DFT results

Task: estimate the PBE+D3(BJ) result for a 2D slab of InPN2 (two monolayers in the same orientation, nitrogen above nitrogen).
Answer: density of states within about 0.2 eV of the Fermi level 0.214 states/eV per atom and binding energy of the two layers 0.389 J/m²